{"compound": "V₄SbSe₈", "space_group": "F4̄3m", "method": "PET-OMat-S (machine-learned potential)", "cell volume per atom [Å³ per atom]": 22}
{"compound": "CaMnF₆(010)", "space_group": "C2/m", "system": "film thickness 14.3 Å", "method": "r²SCAN", "maximum site-projected spin moment [μ_B]": 2.564}
{"compound": "BaCdOS(112̄0)", "space_group": "P6₃mc", "system": "film thickness 4.2 Å", "method": "HISS", "computed min. direct gap [eV]": 3.862}
{"compound": "Ti3Ni2Au3", "space_group": "P-62m", "system": "Ta substituting for Ti, 1 in 9", "method": "HSE06", "remark": "doubtful: the average over energy may be far from the value at the Fermi level itself, and can even change the other way", "mean density of states in a window of roughly ±0.4 eV centred on EF [states/eV per atom]": 0.459}